{"formula": "PtCu3Au4", "sg": "C2/m", "xc": "DFT (r2SCAN)", "electrons per atom (filled shells, Pt 5d)": 9.2, "band centre from the Fermi level (filled shells, Pt 5d) [eV]": -2.57, "electrons per atom (filled shells, Cu 3d)": 9.8, "band centre from the Fermi level (filled shells, Cu 3d) [eV]": -2.36, "electrons per atom (filled shells, Au 5d)": 9.7, "band centre from the Fermi level (filled shells, Au 5d) [eV]": -4.68}
{"formula": "Ir2CoSi", "sg": "Cmcm", "xc": "DFT (r2SCAN)", "electrons per atom (filled shells, Ir 5d)": 8.1, "band centre from the Fermi level (filled shells, Ir 5d) [eV]": -3.60, "electrons per atom (filled shells, Co 3d)": 7.6, "band centre from the Fermi level (filled shells, Co 3d) [eV]": -2.65, "electrons per atom (filled shells, Si 3p)": 2.8, "band centre from the Fermi level (filled shells, Si 3p) [eV]": -5.59}
{"formula": "Sc2MnPd", "sg": "P4/mmm", "xc": "DFT (r2SCAN)", "electrons per atom (filled shells, Sc 3d)": 1.9, "band centre from the Fermi level (filled shells, Sc 3d) [eV]": -1.90, "electrons per atom (filled shells, Mn 3d)": 5.5, "band centre from the Fermi level (filled shells, Mn 3d) [eV]": -3.09, "electrons per atom (filled shells, Pd 4d)": 9.3, "band centre from the Fermi level (filled shells, Pd 4d) [eV]": -3.66}
{"formula": "InGaBr3", "sg": "P2_1/c", "xc": "r2SCAN+rVV10", "electrons per atom (filled shells, Br 4p)": 5.3, "band centre from the valence band top (filled shells, Br 4p) [eV]": -2.45}
{"formula": "Ni2PdSb6", "sg": "P-31m", "xc": "DFT (r2SCAN)", "electrons per atom (filled shells, Ni 3d)": 8.9, "band centre from the Fermi level (filled shells, Ni 3d) [eV]": -2.60, "electrons per atom (filled shells, Pd 4d)": 9.2, "band centre from the Fermi level (filled shells, Pd 4d) [eV]": -3.80, "electrons per atom (filled shells, Sb 5s)": 1.7, "band centre from the Fermi level (filled shells, Sb 5s) [eV]": -9.42}
{"formula": "Ba3HfTi2O9", "sg": "P-3m1", "xc": "DFT (r2SCAN)", "electrons per atom (filled shells, Ba 5p)": 5.9, "band centre from the valence band top (filled shells, Ba 5p) [eV]": -10.20, "electrons per atom (filled shells, Hf 5d)": 1.8, "band centre from the valence band top (filled shells, Hf 5d) [eV]": -2.97, "electrons per atom (filled shells, Ti 3d)": 2.0, "band centre from the valence band top (filled shells, Ti 3d) [eV]": -2.89}
{"formula": "K2LiIrH6", "sg": "P-3m1", "xc": "DFT (r2SCAN)", "electrons per atom (filled shells, K 3p)": 6.0, "band centre from the valence band top (filled shells, K 3p) [eV]": -12.67, "electrons per atom (filled shells, Ir 5d)": 8.2, "band centre from the valence band top (filled shells, Ir 5d) [eV]": -1.06, "electrons per atom (filled shells, H 1s)": 1.3, "band centre from the valence band top (filled shells, H 1s) [eV]": -2.23}
{"formula": "NaAgZn2Cl6", "sg": "C2/c", "xc": "r2SCAN+rVV10", "electrons per atom (filled shells, Ag 4d)": 9.9, "band centre from the valence band top (filled shells, Ag 4d) [eV]": -1.53, "electrons per atom (filled shells, Zn 3d)": 10, "band centre from the valence band top (filled shells, Zn 3d) [eV]": -6.22, "electrons per atom (filled shells, Cl 3p)": 5.7, "band centre from the valence band top (filled shells, Cl 3p) [eV]": -2.82}
{"formula": "Zr5Si2Sb", "sg": "I4/mcm", "xc": "DFT (r2SCAN)", "electrons per atom (filled shells, Zr 4d)": 3.2, "band centre from the Fermi level (filled shells, Zr 4d) [eV]": -1.60, "electrons per atom (filled shells, Si 3p)": 2.9, "band centre from the Fermi level (filled shells, Si 3p) [eV]": -2.87, "electrons per atom (filled shells, Sb 5s)": 1.4, "band centre from the Fermi level (filled shells, Sb 5s) [eV]": -10.10}
{"formula": "Mg4Zn3", "sg": "I4/mmm", "xc": "DFT (r2SCAN)", "electrons per atom (filled shells, Zn 3d)": 10, "band centre from the Fermi level (filled shells, Zn 3d) [eV]": -7.81}
{"formula": "La8NiIr3Au4", "sg": "R-3m", "xc": "DFT (r2SCAN)", "electrons per atom (filled shells, Ir 5d)": 8.0, "band centre from the Fermi level (filled shells, Ir 5d) [eV]": -2.59, "electrons per atom (filled shells, Au 5d)": 9.6, "band centre from the Fermi level (filled shells, Au 5d) [eV]": -4.98}
{"formula": "Hf2Cu3", "sg": "I4/mmm", "xc": "DFT (r2SCAN)", "electrons per atom (filled shells, Hf 5d)": 3.3, "band centre from the Fermi level (filled shells, Hf 5d) [eV]": -2.34, "electrons per atom (filled shells, Cu 3d)": 9.6, "band centre from the Fermi level (filled shells, Cu 3d) [eV]": -3.49}
{"formula": "Cs3K2ScF9", "sg": "P-3m1", "xc": "DFT (r2SCAN)", "electrons per atom (filled shells, Cs 5p)": 5.9, "band centre from the Fermi level (filled shells, Cs 5p) [eV]": -4.83, "electrons per atom (filled shells, K 3p)": 6.0, "band centre from the Fermi level (filled shells, K 3p) [eV]": -9.16, "electrons per atom (filled shells, Sc 3d)": 1.1, "band centre from the Fermi level (filled shells, Sc 3d) [eV]": -1.63}
{"formula": "LaAg2ZnF8", "sg": "P-1", "xc": "DFT (r2SCAN)", "electrons per atom (filled shells, Ag 4d)": 9.6, "band centre from the Fermi level (filled shells, Ag 4d) [eV]": -1.95, "electrons per atom (filled shells, La 5d)": 0.9, "band centre from the Fermi level (filled shells, La 5d) [eV]": -4.72, "electrons per atom (filled shells, La 4f)": 0.2, "band centre from the Fermi level (filled shells, La 4f) [eV]": -3.83}
{"formula": "Sn(NH2)2F2", "sg": "C2/m", "xc": "r2SCAN+rVV10", "electrons per atom (filled shells, Sn 5s)": 0.8, "band centre from the valence band top (filled shells, Sn 5s) [eV]": -7.03, "electrons per atom (filled shells, Sn 5p)": 1.0, "band centre from the valence band top (filled shells, Sn 5p) [eV]": -4.07, "electrons per atom (filled shells, N 2p)": 4.3, "band centre from the valence band top (filled shells, N 2p) [eV]": -4.03}
{"formula": "Y2HfTaN4", "sg": "P2/m", "xc": "DFT (r2SCAN)", "electrons per atom (filled shells, N 2p)": 4.1, "band centre from the Fermi level (filled shells, N 2p) [eV]": -5.10}
{"formula": "Heusler Ni2MnIn", "xc": "DFT (r2SCAN)", "electrons per atom (filled shells, In 5p)": 2.8, "band centre from the Fermi level (filled shells, In 5p) [eV]": -3.73}
{"formula": "BaTm2NiO5", "sg": "Pnma", "xc": "r2SCAN+U", "electrons per atom (filled shells, Ba 5p)": 5.8, "band centre from the valence band top (filled shells, Ba 5p) [eV]": -11.31, "electrons per atom (filled shells, Tm 5d)": 1.3, "band centre from the valence band top (filled shells, Tm 5d) [eV]": -3.14, "electrons per atom (filled shells, Ni 3d)": 8.2, "band centre from the valence band top (filled shells, Ni 3d) [eV]": -3.14}
{"formula": "Zr6GeP2", "sg": "P-62m", "xc": "DFT (r2SCAN)", "electrons per atom (filled shells, P 3p)": 3.8, "band centre from the Fermi level (filled shells, P 3p) [eV]": -4.16}
{"formula": "Na2Cu2TeSe", "sg": "P-6m2", "xc": "DFT (r2SCAN)", "electrons per atom (filled shells, Cu 3d)": 9.8, "band centre from the valence band top (filled shells, Cu 3d) [eV]": -2.78, "electrons per atom (filled shells, Te 5s)": 1.8, "band centre from the valence band top (filled shells, Te 5s) [eV]": -12.11, "electrons per atom (filled shells, Te 5p)": 5.0, "band centre from the valence band top (filled shells, Te 5p) [eV]": -3.58}
{"formula": "MnAu2", "sg": "Cmcm", "xc": "DFT (r2SCAN)", "electrons per atom (filled shells, Mn 3d)": 5.5, "band centre from the Fermi level (filled shells, Mn 3d) [eV]": -3.53, "electrons per atom (filled shells, Au 5d)": 9.7, "band centre from the Fermi level (filled shells, Au 5d) [eV]": -4.88}
{"formula": "MgZr2Ir5B2", "sg": "P4/mbm", "xc": "DFT (r2SCAN)", "electrons per atom (filled shells, Zr 4d)": 2.9, "band centre from the Fermi level (filled shells, Zr 4d) [eV]": -3.63, "electrons per atom (filled shells, Ir 5d)": 8.0, "band centre from the Fermi level (filled shells, Ir 5d) [eV]": -3.86, "electrons per atom (filled shells, B 2p)": 2.6, "band centre from the Fermi level (filled shells, B 2p) [eV]": -5.60}
{"formula": "BaFeNiAs2", "sg": "I-4m2", "xc": "DFT (r2SCAN)", "electrons per atom (filled shells, As 4s)": 1.7, "band centre from the Fermi level (filled shells, As 4s) [eV]": -11.40, "electrons per atom (filled shells, As 4p)": 4.2, "band centre from the Fermi level (filled shells, As 4p) [eV]": -3.51}
{"formula": "YZn3N3", "sg": "P6_3/mmc", "xc": "DFT (r2SCAN)", "electrons per atom (filled shells, Y 4d)": 1.6, "band centre from the valence band top (filled shells, Y 4d) [eV]": -3.57, "electrons per atom (filled shells, Zn 3d)": 10, "band centre from the valence band top (filled shells, Zn 3d) [eV]": -6.59, "electrons per atom (filled shells, N 2p)": 4.6, "band centre from the valence band top (filled shells, N 2p) [eV]": -3.17}
{"formula": "W6AlGe", "sg": "Pm-3", "xc": "DFT (r2SCAN)", "electrons per atom (filled shells, Ge 4p)": 3.0, "band centre from the Fermi level (filled shells, Ge 4p) [eV]": -5.00}
{"formula": "Sc3MgAg", "sg": "Cmcm", "xc": "DFT (r2SCAN)", "electrons per atom (filled shells, Sc 3d)": 1.9, "band centre from the Fermi level (filled shells, Sc 3d) [eV]": -1.07, "electrons per atom (filled shells, Ag 4d)": 9.7, "band centre from the Fermi level (filled shells, Ag 4d) [eV]": -5.06}
{"formula": "YFe6Ge6", "sg": "Cmcm", "xc": "DFT (r2SCAN)", "electrons per atom (filled shells, Y 4d)": 2.5, "band centre from the Fermi level (filled shells, Y 4d) [eV]": -3.45, "electrons per atom (filled shells, Fe 3d)": 6.8, "band centre from the Fermi level (filled shells, Fe 3d) [eV]": -2.93, "electrons per atom (filled shells, Ge 4s)": 1.4, "band centre from the Fermi level (filled shells, Ge 4s) [eV]": -9.35}
{"formula": "YRhSn2", "sg": "Cmcm", "xc": "DFT (r2SCAN)", "electrons per atom (filled shells, Sn 5p)": 2.7, "band centre from the Fermi level (filled shells, Sn 5p) [eV]": -3.48}
{"formula": "C10H8Cl2Cu2N2", "sg": "P-1", "xc": "r2SCAN+rVV10", "electrons per atom (filled shells, N 2p)": 3.4, "band centre from the valence band top (filled shells, N 2p) [eV]": -5.71, "electrons per atom (filled shells, H 1s)": 0.6, "band centre from the valence band top (filled shells, H 1s) [eV]": -7.08, "electrons per atom (filled shells, Cu 3d)": 9.7, "band centre from the valence band top (filled shells, Cu 3d) [eV]": -1.53}
{"formula": "Zn3MnS4", "sg": "P-43m", "xc": "DFT (r2SCAN)", "electrons per atom (filled shells, Zn 3d)": 10, "band centre from the valence band top (filled shells, Zn 3d) [eV]": -6.48, "electrons per atom (filled shells, Mn 3d)": 5.3, "band centre from the valence band top (filled shells, Mn 3d) [eV]": -2.38, "electrons per atom (filled shells, S 3p)": 5.2, "band centre from the valence band top (filled shells, S 3p) [eV]": -2.93}
{"formula": "MnRh2Cu", "sg": "P4/mmm", "xc": "DFT (r2SCAN)", "electrons per atom (filled shells, Mn 3d)": 5.5, "band centre from the Fermi level (filled shells, Mn 3d) [eV]": -2.88, "electrons per atom (filled shells, Rh 4d)": 8.4, "band centre from the Fermi level (filled shells, Rh 4d) [eV]": -2.63, "electrons per atom (filled shells, Cu 3d)": 9.7, "band centre from the Fermi level (filled shells, Cu 3d) [eV]": -2.91}
{"formula": "AlGe", "sg": "P-1", "xc": "DFT (r2SCAN)", "electrons per atom (filled shells, Al 3p)": 1.8, "band centre from the Fermi level (filled shells, Al 3p) [eV]": -4.64, "electrons per atom (filled shells, Ge 4s)": 1.3, "band centre from the Fermi level (filled shells, Ge 4s) [eV]": -9.01, "electrons per atom (filled shells, Ge 4p)": 3.0, "band centre from the Fermi level (filled shells, Ge 4p) [eV]": -3.37}